Calculated properties

ZrAl3 [C2/m], Ta substituting for Zr, 1 in 8 by AM05 (remark: doubtful: it includes the strain energy of another functional's geometry) -> substitution energy E_sub 1.1 eV
hcp Pd [P63/mmc], neutral H interstitial, 36-atom cell by DFT-r2SCAN (remark: doubtful) -> electronic DOS in a window of about ±0.4 eV centered on the Fermi energy 1.542 states/eV per atom
PdSeS [Pca2₁] by DFT-PBEsol -> a 5.637 angstrom, cell parameter along the b axis 7.309 angstrom, cell parameter along the c axis 5.722 angstrom, density ρ 6.127 g/cm3, mean NN distance 2.280 angstrom, minimum distance between any two atoms 2.253 angstrom
Ni [Fm-3m], (111) surface, 9.9 Å film by DFT (LDA) -> net magnetic moment μ 0.6 μ_B/atom
Cd₃Zn₂S₃Se₂ [R3m], (11-20) slab, 8.1 Å thick layer by DFT-r2SCAN -> surface energy γ 0.4 J m⁻²
CoF₃ [R-3c], (10-10) slab, 7.4 Å thick layer by PBE+U (remark: not the ground state) -> CBM depth below vacuum 6.7 eV
Hf2Pd, (100) film, about 8 Å thick by DFT-PBE -> computed E_gap 0.0 eV
Zr3Ag4Ge2 [P31m], neutral Ag vacancy (9-fold site), 27-atom cell, from the pure elements by MACE-MPA-0 (machine-learned potential) -> energy of formation 0.2 eV
In3PAsSb [Cm] by PET-MAD-S 1.6 (machine-learned potential) (remark: without LO-TO splitting) -> ω_max(Γ) 303 cm-1
Si₄C₃Ge [P6₃mc], neutral silicon-site vacancy (V_Si) (site 1 of 2), supercell size: 32 atoms by PBE+D3(BJ) (remark: doubtful: the moment doesn't fit the electron count, so bands are partly filled on this k-mesh) -> cell spin magnetic moment 0.880 Bohr magnetons, largest single-site spin moment (m_max) 0.474 Bohr magnetons
BPC₂ [P222₁], (110) slab, 14.3 Å thick layer by DFT-PBEsol -> ionization potential 5.1 eV
YRu3B2 [P6/mmm], C substituting for B, 25% C by WC -> electronic DOS in a window of about ±0.4 eV centered on the Fermi energy 0.613 states/eV per atom
hexagonal NbB₂, niobium-site titanium (Ti_Nb), on 1 of 8 sublattice sites by vdW-DF-C09 -> electronic DOS in a window of about ±0.4 eV centered on the Fermi energy 0.323 states/eV per atom
BAlAsSb [R3m], (11-20) slab, 7.8 Å thick layer by HSE03 -> computed minimum direct band gap 1.361 eV
orthorhombic ZnGeN₂ [Pna2₁], (100) slab, 11.0 Å thick layer by DFT-PBE -> surface energy γ 1.6 J m⁻²
chalcopyrite MgSnAs₂ by DFT-PBE -> V/N 29 Å3/atom